Computed values

orthorhombic SnMgNd (Pnma) | r2SCAN | formation energy: -0.68 eV/atom
rhombohedral SnTa3Rb2Sb4 (R-3m) | r2SCAN+rVV10 | formation energy: -0.36 eV/atom
rhombohedral Mo9Tl2S11 (R-3c) | r2SCAN | formation energy: -0.76 eV/atom
tetragonal GaPtSi (P4/nmm) | r2SCAN | formation energy: -0.57 eV/atom
triclinic Ta5B12H (P1), treated as non-magnetic | r2SCAN | formation energy: -0.59 eV/atom
tetragonal Tc3Hf4Li2 (I4/mmm) | r2SCAN+rVV10 | formation energy: -0.28 eV/atom
orthorhombic AgYSi (Pnma) | PBEsol | formation energy: -0.67 eV/atom
Cu4BrCl3 (P-43m) | r2SCAN+rVV10 | formation energy: -0.51 eV/atom
orthorhombic Pb3Pt (Cmcm) | r2SCAN | formation energy: -0.17 eV/atom
tetragonal Y3O4I (P4/mmm) | r2SCAN | formation energy: -3.42 eV/atom
orthorhombic NiS2 (Pnnm) | r2SCAN | formation energy: -0.42 eV/atom; vs experimental value: NiS2 (Pa-3): formation enthalpy = -131.38 kJ/mol (298 K)
Li2WO4 (I-42d) | r2SCAN | formation energy: -2.40 eV/atom; vs experimental value: Li2WO4 (trigonal, R-3): formation enthalpy = -1604 kJ/mol
hexagonal InRhLa (P-62m) | r2SCAN | formation energy: -0.81 eV/atom
cubic Ga6ZrDy (Fm-3m) | r2SCAN | formation energy: -0.52 eV/atom
rhombohedral Co3Y (R-3m) | r2SCAN | formation energy: -0.09 eV/atom
Ti3Ru4PtGe2 (R-3m) | r2SCAN | formation energy: -0.68 eV/atom
monoclinic V6Rh5AlO24 (C2/m) | LDA | formation energy: -2.11 eV/atom
trigonal CuF (P3_121) | r2SCAN | formation energy: -1.14 eV/atom
scheelite SrWO4 (I41/a) | r2SCAN+rVV10 | formation energy: -2.92 eV/atom; vs experimental value: formation enthalpy = -1639.7 kJ/mol, or -2.8324 eV/atom (tetragonal, 298 K)
trigonal Zr2N2Te (P-3m1) | r2SCAN | formation energy: -1.65 eV/atom
trigonal IrRhLi2 (P-3m1) | r2SCAN | formation energy: -0.22 eV/atom
K2ZnS2 (Ibam) | r2SCAN | formation energy: -1.27 eV/atom
orthorhombic PtZrSc (Fmmm) | r2SCAN | formation energy: -0.86 eV/atom
trigonal Zr4InMgN3 (P3m1) | r2SCAN | formation energy: -1.34 eV/atom
wurtzite BeTe | r2SCAN+rVV10 | formation energy: -0.46 eV/atom
rhombohedral Ta2SrO6 (R32) | r2SCAN | formation energy: -3.24 eV/atom
orthorhombic Li4SiTe2S2 (Pnma) | r2SCAN | formation energy: -1.07 eV/atom
orthorhombic AlMnSi (Fdd2) | r2SCAN | formation energy: -0.26 eV/atom
TiNbPd8 (Amm2) | r2SCAN | formation energy: -0.47 eV/atom
monoclinic Bi6AuPt2 (Cm) | r2SCAN+rVV10 | formation energy: -0.13 eV/atom
monoclinic Ni2Gd5 (C2/c) | r2SCAN | formation energy: -0.18 eV/atom
Ba3Ta5N10 (C2/m) | PBE | formation energy: -1.03 eV/atom